First-principles data

Calculations on Y2Ge2O7 in P43212 with r2SCAN+rVV10 yield an E_f of -2.90 eV/atom.

Calculations on triclinic Hg8Mo3O13 in P-1 with r2SCAN+rVV10 yield an average volume per atom of 16.9 Å^3/atom.

Experimentally, FeAl2O4 (hercynite, Fd-3m) has a refractive index of 1.8 (at 589 nm, approximate value). With PBEsol+U, of the electrons alone, at long wavelengths, we obtain for FeAl2O4 in I41/amd a double refraction of 0.045 and a refr. index of 1.923.

With r2SCAN+U, we obtain for tetragonal Mn3Ta2O8 in I41/a a site magnetic moment (max.) of 4.30 μB, a magnetization of 0.00 T and a ferromagnetic stabilization energy relative to the lowest competing magnetic order of -20 meV per magnetic atom.

With r²SCAN, we obtain for a (120)-oriented surface of orthorhombic ordered Cd0.5Zn0.5O in Pna21 a surface formation energy of 0.99 J/m2.

With r²SCAN, we obtain for brownmillerite Sr2In2O5 a crystallographic density Dx of 5.73 g/cm^3, a decomposition energy ΔEd (compound minus competing phases) of 46 meV atom⁻¹ and an atomization energy per atom of 4.87 eV/atom.

With r2SCAN+rVV10, we obtain for monoclinic ordered CdIn0.5Al0.5SbTe in C2 an E_f of -0.32 eV/atom.

With r2SCAN+rVV10, we obtain for tetragonal LiSrGa2AlN4 in P42/m an E_f of -0.97 eV/atom.

With r²SCAN, we obtain for tetragonal Cu9Be5AuSi5S20 in I-4 a crystallographic density Dx of 3.95 g/cm^3, a decomposition energy ΔEd (compound minus competing phases) of 23 meV atom⁻¹ and an atomization energy per atom of 4.20 eV/atom.

Calculations on a (110)-oriented surface of tetragonal Ga2SnTe in I-42d with r2SCAN+rVV10 yield an IP of 4.64 eV.

Calculations on D8m W5Si3 with r²SCAN yield a pressure coefficient dν/dP of the highest optical mode at Γ of 3.25 cm⁻¹ per GPa, a −∂ln ω/∂ln V of the highest-frequency phonon at Γ of 1.79, a dω/dP of the highest Raman-active mode of 3.25 cm⁻¹ per GPa, a smallest zone-centre mode Grüneisen parameter γi (ω > 50 cm⁻¹) of 0.55, a B (hydrostatic compression) of 270 GPa and a maximum zone-center phonon frequency without the nonanalytic correction of 490 cm⁻¹.

Calculations on calcite-type AlBO3 with r²SCAN yield a modulus of rigidity (G) of 153 GPa and an E of 375 GPa.